Calculated properties

Within r²SCAN+rVV10, an isolated slab with 6 metal-atom layers built from bulk ferroelectric Pca21 Hf0.5Zr0.5O2 in the (001) orientation (polar axis c, Hf and Zr in alternate planes, 1×2 cell, with 2 × (OH⁻ added on the positive face and H⁺ added on the negative face), doped with 2 Lu for Hf and 1 O vacancy per 53 Å² cell, dopants in the outermost cation layer at the polarization's positive face) (remark: not checked against measurements; includes a lasting rearrangement of the host) is found to have an ECN_av(Lu) of 5.65, an average bond length d_avg at the Lu site of 2.203 Å, a mean QTAIM charge of Lu of 2.13 e, a shortest Lu–Lu distance of 3.63 Å, a distance from the O vacancy to the nearest Lu atom of 1.97 Å and a mean per-bond change in bond vector at large distances from the dopants of 0.01 Å. The recoil ejection of HfF from the surface of fluorinated monoclinic HfO2(-111), with 18.3 F per nm² (kick along the outward normal to the group HfF as a whole with ligands that it shared with its neighbours, which has 3 Hf-O, 3 Hf-F and 1 F-Hf bonds to the surface and whose Hf lies 2.23 Å below the highest atom, 1.31 nm² cell at 0 K) was studied in r2SCAN meta-GGA (remark: not checked against measurements), where its frozen-fragment dissociation energy for loss of neutral HfF equals 19.29 eV. Within RPBE ΔSCF on r²SCAN+rVV10 geometries, a surface N atom (bonded to H and 3 Ta, and to Hf of the adsorbate; 0.1 Å above the adsorbate-free surface's top heavy atom; one of 2 alike) beside the adsorbed product of the step N-H* + Hf(NMe2)4 → N-Hf(NMe2)3* + HNMe2 on θ-TaN(0001), with a full layer of NH in the places of the next N (coverage 1.12 per nm²) (remark: its lab check passed, but had no case like this; an idealized termination; the program warned about the relaxation's electronic state; the slab is probably too thin, so it may be 0.4 eV off; the product may have lower forms) is found to have an EB(N 1s) (EF = 0, calibrated to one experimental line) of 396.93 eV and a N 1s binding energy shift relative to the substrate peak of -1.09 eV. Within DD-PBE0 on HSE06 geometries, La on Hf's site next to Ta on Hf's site in HfZrO4 [Pc] (polar orthorhombic phase, Hf and Zr in alternate (001) planes, charge -1, spin 1/2, about C1 symmetry, nucleus: O with 1 Ta at 2.09 Å, 2 Zr at 2.13 to 2.26 Å and 1 Hf at 2.27 Å, 2.09 Å from the atom with the most spin) is found to have an isotropic hyperfine parameter a for ¹⁷O of 2.14 MHz, a ¹⁷O anisotropic HFCC A_aniso (A∥ = A_iso + 2A_aniso) of -2.44 MHz, a ¹⁷O quadrupolar coupling constant CQ of -1.65 MHz and a N↑ − N↓ in the atom's Voronoi cell of 0.025 electrons. Within DD-PBE0 on HSE06 geometries, a substitutional C impurity at the O site complexed with a substitutional Si impurity at the Al site in sapphire (Al2O3) (charge +1, spin 1, about C1 symmetry, nucleus: Al with 5 O at 1.81 to 1.99 Å and 1 C at 2.18 Å, 2.18 Å from the atom with the most spin) (remark: the isotropic part lacks core polarization) is found to have an isotropic component of the aluminum-27 hyperfine interaction of 27.1 MHz and an axial part b of the aluminum-27 hyperfine interaction (A∥ = A_iso + 2b) of 6.38 MHz. the reaction ZrBr* + H* → Zr* + HBr* on Al-terminated D023-ZrAl3(110) was studied in r²SCAN+rVV10//rev-vdW-DF2 (remark: this method puts whole depositions too far uphill), where its energy change of the surface reaction, each species adsorbed on its own equals 2.80 eV. Within TASK, the N_O substitutional defect near the Al2O3/GaN(0001) interface (1.1 Å into the amorphous Al2O3 from interface 1, the Ga face, (0001), of GaN against Al2O3, at a site bonded to 2 Al + 1 Ga) (remark: one site in one model; includes a wider rearrangement of the stack; not converged with the cell's size; its depth differs with its charge; the same calculation in HSE06 missed its lab check) is found to have an effective correlation energy U_eff at charge state +3 of 0.18 eV and an effective correlation energy U_eff at charge state +2 of 0.71 eV. Within rev-vdW-DF2, the band of the Si-O stretch of OH bonded to Al and Si (one mode per cell) at the reacting site after the step O-SiMe3* + AlMe2(OiPr) → O-AlMe(OiPr)* + SiMe4 (earlier: SiMe3(NMe2) binds at O-H and loses NMe2 as HNMe2) on α-cristobalite SiO2(101) with 4.9 single silanols per nm² (1.6 nm² cell) (remark: not checked against measurements; the product may have lower forms; less sure, as it couples to atoms that were held) is found to have an out-of-plane IR intensity per cell of 38 km/mol. Within r²SCAN on r²SCAN+rVV10 geometries, a C atom (in C2H5; bonded to 2 H and C, and to Ge of the surface; one of 2 alike) of the adsorbed product of the step ZnEt* → Zn* + Et* (earlier: ZnEt2 dissociates at its bond to Et) on Ge(100)-p(2×2) (clean, buckled dimers) (coverage 0.78 per nm²) (remark: the product may have lower forms) is found to have a Bader atomic charge q(C) in the electronic ground state of -0.31 e, an atoms-in-molecules (AIM) charge on C with the core vacancy present and its charge counted of -1.16 e, an increase in the adsorbate's Bader electron population with the core hole (an overestimate of the charge transfer) of 0.46 and a spread of the C 1s initial-state shifts across like atoms (highest minus lowest) of 0.12 eV. Within a mean-field microkinetic model on optB88-vdW//rev-vdW-DF2 (worse than guessing on published processes), the Ir(acac)3–O2–H2 thermal ALD process for Ir on Ir(211) (doses: 10 Pa for 2 s then 100 Pa for 10 s then 100 Pa for 10 s, with 5 s purges, acac: acetylacetonate) (remark: this model missed its lab check; every site acts as a step edge in the model; the model has no sink for the precursor's carbon, so any that stays limits growth; no sign that the precursor is stable; near this end, the outcome rests on a by-product's vapour pressure, which is very unsure; near this end, etching may be this functional's error) is found to have an atomic layer deposition window, upper temperature (scanned 50–400 °C) of 375 °C. silicon (Si) on one Ti site 3.1 Å below the Si/Ti-terminated TiSi(210) surface (axes b < c < a, Si relaxes off the site) was studied in BEEF-vdW on rescaled rev-vdW-DF2 geometries (remark: the same calculation in rev-vdW-DF2 missed its lab check on pure metals; a host atom moved far off its site), where its substitutional energy of Si at the Ti site (μ_Si and μ_Ti from the pure solids) equals 3.31 eV and its segregation energy E_seg with respect to the same type of site at a depth of 5.1 Å (negative if this site is favoured) equals -0.62 eV. Within PBE0-D3(BJ)//ωB97X-D3(BJ), the reactant-side complex (gas-phase insertion, Ta(CH3)3Cl2 + GeH2 → Ta(GeH2Cl)(CH3)3Cl) (singlet) (remark: not checked against measurements) is found to have a relative enthalpy at 298 K (vs. separated reactants) of -119.0 kJ/mol. Within rev-vdW-DF2//r²SCAN+rVV10, initially bare Si(100), with buckled dimers (p(2×2)), after adsorbing 13.5 S per nm² (1.18 nm² cell) (remark: a rebuilt layer, which a real surface needn't reach; r2SCAN+rVV10 missed its lab check on level shifts) is found to have a shift of the vacuum level from the unmodified surface, relative to the potential deep in the slab of 0.32 eV. A Ga atom (bonded to 4 O; 3.37 Å from the defect) at interstitial H (charge -1; as a hydroxyl; nearest metals Zn at 2.4 Å, Zn at 2.5 Å, In at 2.6 Å, Ga at 2.9 Å and Ga at 3.3 Å) in amorphous In-Ga-Zn oxide (In:Ga:Zn = 2:3:1) was studied in HSE06 on r²SCAN geometries (remark: such values missed their lab check; a learned potential made the glass; metals trap two of the electrons, and in HSE06 such forms are almost never as stable as charge +1; includes a lasting rearrangement of the glass), where its NQCC C_Q for Ga-71 equals 24.0 MHz. An ordered monolayer of the sulfonic acid C12H26O3S (R-SO3H → RSO3* + ½ H2, R = dodecyl) on pristine Ni(111) (3.85 molecules per nm², 1 per cell) was studied in r²SCAN+rVV10 on rev-vdW-DF2 geometries (remark: not checked against measurements), where its average reaction energy per adsorbate (uncoated surface and gas as reference, negative = favourable) equals -2.37 eV and its work function Φ of the uncoated substrate equals 5.00 eV. an H interstitial near the interface of pseudomorphic Al0.5Ga0.5N with GaN(0001) (5.1 Å into the GaN from interface 2, the N face, (000-1), of GaN against Al0.5Ga0.5N, bonded to 1 N at charge +1, bonded to 3 Ga at charge -1) was studied in HSE06 hybrid DFT (remark: one site in one model), where its net spin magnetic moment in charge state -1 equals 0.00 Bohr magnetons, its nearest-neighbor distance of the H atom, to Ga, charge state -1 equals 1.831 Å and its intrinsic atomic orbital charge, H atom, q = -1 equals -0.25 e. The reaction Sn* + 4 F* + 2 CH3CN(g) → Sn vacancy + SnF4(CH3CN)2(g) at a top Sn atom (originally bonded to 5 O and 1 F) on fluorinated rutile SnO2(110), with 9.3 F per nm² (1.29 nm² cell) was studied in rev-vdW-DF2//r²SCAN+rVV10 (remark: not checked against measurements; sensitive to the slab's thickness), where its ΔE_rxn per atom removed (overall reaction) equals 3.52 eV. Within rev-vdW-DF2, the reaction TiO(CH3CH(CH3)O)2* → TiO(CH3CH(CH3)O)* + CH3CH(CH3)O* on N/Ti-terminated TiN(100) (remark: this method missed its lab check) is found to have an activation barrier relative to the adsorbed reactant of 1.98 eV. Within RPBE on rescaled r²SCAN geometries, C bound to the Al vacancy in AlTi2N [P63/mmc] (C next to 3 Ti and 2 Al, including the vacancy's formation, C taken from diamond, removed Al referred to the pure element) (remark: not checked against measurements; a site further from the vacancy may bind it more) is found to have a solution energy without ZPE correction of 3.61 eV. Within HSE06 hybrid DFT, substitutional S on an As site near the Al2O3/In0.5Ga0.5As(001) interface with As-terminated In0.5Ga0.5As (4.0 Å into the In0.5Ga0.5As from interface 1, the upper As-terminated (001) face of In0.5Ga0.5As against Al2O3) (remark: one site in one model; one charge is only metastable; this method missed its lab check) is found to have an Et − Ev (+1/0), In0.5Ga0.5As of 0.95 eV, an Et − Ev (+1/-1), In0.5Ga0.5As of 0.94 eV and an Et − Ev (0/-1), In0.5Ga0.5As of 0.93 eV. Within RPBE, a single P adatom on the Ru(0001) surface (remark: the same calculation in r2SCAN+rVV10 missed its lab check on barriers) is found to have a ΔE_hop, easy direction of 0.444 eV. Cd on Ga's site next to a vacancy of Ga in wurtzite GaN [P63mc] (net spin 2 μB at charge -2 and 1 μB at charge -3) was studied in DD-r²SCAN (remark: the pair isn't bound at some charges), where its (2-/3-) charge transition level above the VBM equals 2.41 eV and its (2-/3-) charge transition level below the CBM equals 1.28 eV. Within harmonic transition-state theory on optB88-vdW//rev-vdW-DF2, H loss from surface-bound AlH2(acac) on Pt(111), yielding AlH(acac)* and H* (acac: acetylacetonate) (remark: the same calculation in rev-vdW-DF2 missed its lab check on barriers; the saddle is mainly another motion than the bond's breaking) is found to have a log10 kf(200 °C) in s⁻¹ of 11.6, a log10 kf(300 °C) in s⁻¹ of 11.7, a log10 kf(400 °C) in s⁻¹ of 11.8 and a log₁₀ of the surface reaction probability per collision from the gas phase at 300 °C of -4.0. Within transition-state theory with Eckart tunneling on r²SCAN-D4//ωB97X-D3(BJ), the gas-phase ligand exchange Cu(acac)2 + Al(CH3)3 → Cu(acac)(CH3) + Al(acac)(CH3)2 (acac: acetylacetonate) (remark: not checked against measurements; overstated, as the saddle lies below the reactants) is found to have a log10 k at 100 °C (high-pressure limit, k in cm³ molecule⁻¹ s⁻¹) of -16.3, a log10 k at 200 °C (high-pressure limit, k in cm³ molecule⁻¹ s⁻¹) of -16.2, a log10 k at 300 °C (high-pressure limit, k in cm³ molecule⁻¹ s⁻¹) of -16.0 and a log10 k at 400 °C (high-pressure limit, k in cm³ molecule⁻¹ s⁻¹) of -15.9. Within HSE06 on r²SCAN geometries, an O atom (bonded to 3 Ga; 3.67 Å from the defect) at interstitial H (charge +1; as a hydroxyl; nearest metals Ga at 2.5 Å, Ga at 2.5 Å, Ga at 2.7 Å, Ga at 2.9 Å and Ga at 3.1 Å) in a-Ga2O3 (remark: such values missed their lab check; a learned potential made the glass) is found to have a C_Q(¹⁷O) of 6.00 MHz. Within rev-vdW-DF2, the reaction MoCp2Cl2* → Mo(cyclo[CCHCHCHCH])CpCl2* + H* on Mo(110) precovered with 24.0 B per nm² (1.75 nm² cell) (remark: the barrier may be too high, as the path starts above the reactants' lowest state; the search may have missed a lower arrangement of the layer; further bonds break past the saddle) is found to have a d(C–H) at the transition state for the bond being cleaved of 1.38 Å, a rigid-slab imaginary frequency at the first-order saddle point, given as a positive number of 140 cm⁻¹, a q_Bader(ads) at the TS of -0.48 e and a zero-point energy correction to the forward activation energy of -0.16 eV. An O atom (neighbours Ga at 1.83 Å (which has 4 O), Ga at 1.88 Å (5 O), In at 2.14 Å (5 O)) in amorphous indium gallium zinc oxide with an atomic ratio of In:Ga:Zn = 1:4:1 (defect-free, quenched sample 2, 1 eV broadening, energy scale calibrated to ZnO's measured peak) was studied in r²SCAN with half a core hole (remark: such values missed their lab check; a learned potential made the glass), where its O K-edge XAS peak position (5th of 5 peaks) equals 544.9 eV. the protonolysis reaction SiF4(g) + CH3CH2OH(g) → SiF3OCH2CH3(g) + HF(g) was studied in CCSD(T)//ωB97X-D3(BJ), where its ΔH_rxn at 298 K equals 26.6 kJ/mol. The ligand transfer O* + COCl2 → O-COCl* + Cl*, which hands Cl to a top Mg atom (originally bonded to 5 O) on bare (100) facet of MgO (1.41 nm² cell) was studied in r²SCAN+rVV10 (remark: not checked against measurements), where its pre-reaction adsorption energy, negative for a bound state equals -0.52 eV and its energy change from the separated reactants to the product equals -1.54 eV. Within RPBE on r²SCAN geometries, migration of the Sb(N)–V(N) pair in AlTiN2 [I41/amd] (an ordered alloy) (remark: not checked against measurements) is found to have a solute–vacancy binding energy (positive = attractive) of 0.98 eV. Within r2SCAN meta-GGA, interstitial La in amorphous WO3 (charge +3, mean over cells) (remark: a learned potential made the glass) is found to have a QTAIM charge of La at the start of migration of 2.34 e, a total magnetization at the starting point of the migration path of 0.0 Bohr magnetons, a nearest-neighbor distance of La in the initial state of migration of 2.33 Å and a strain energy of the glass in the initial state of migration of 1.35 eV. Within HSE06 hybrid DFT, a substitutional As impurity at the Ge site in tetragonal GeO2 (charge 0, spin 1/2, about D2h symmetry, nucleus: O with 2 Ge at 1.87 Å and 1 As at 1.95 Å, 1.95 Å from the atom with the most spin, mean of 2 alike) (remark: this charge is never the stable one) is found to have an atomic p spin population ρp (PAW sphere) of 0.052 electrons.